Computed values

K4MgCl6 [No. 167] | r²SCAN+rVV10 | formation enthalpy -2.3 eV atom⁻¹